Crystal & Space group & Theory & Incompressibility [GPa] \\
\hline
Ca2MgV4Si8O22F2 & C2/m & r²SCAN+U & 82 \\
monoclinic BaMn6O12 & C2/m & r²SCAN+U & 142 \\
rhombohedral ScIrAl4GeSi & R3m & r²SCAN & 101 \\
orthorhombic Rb2CaO2 & Pbcn & r²SCAN & 38 \\
monoclinic CaMnP4O12 & C2/c & r²SCAN+U & 50 \\
TiW2Cr2Co5Ge5 & Imm2 & r²SCAN & 176 \\
Ni2RuRe3O11F & Amm2 & r²SCAN & 205 \\
ZrTi11O24 & Cm & r²SCAN & 194 \\
orthorhombic MgHg8Zn3S12 & Fmm2 & r²SCAN & 63 \\
tetragonal Fe2Co3 & I4/mmm & r²SCAN & 202 \\
monoclinic Mg3In4Se9 & C2 & r²SCAN+rVV10 & 34 \\
tetragonal Sc2SnTe & I4_1/amd & r²SCAN+rVV10 & 67 \\
rhombohedral NiGa32As32 & R3m & r²SCAN & 72 \\
RbK2Sc9Te12 & C2/m & r²SCAN+rVV10 & 45 \\
monoclinic Li7Ag2As3 & Cc & r²SCAN+rVV10 & 53 \\
orthorhombic Mg4V2O9 & Ibam & r²SCAN+U & 38 \\